Computed values

1. TiO (P-62m), +4.5% biaxial strain in the (0001) plane: DFT-HSE06 calculated E_gap 0.00 eV